First-principles data

* amorphous phase of InGaZnO4 (3 K/ps quench), O atom (bonded to 1 In, 1 Ga and 2 Zn at 1.96 to 2.21 Å), defect-free, quenched sample 7: DFT (r2SCAN) (remark: such values missed their lab check; a learned potential made the glass) oxygen-17 quadrupolar coupling C_Q -2.29 MHz, EFG tensor asymmetry 0.71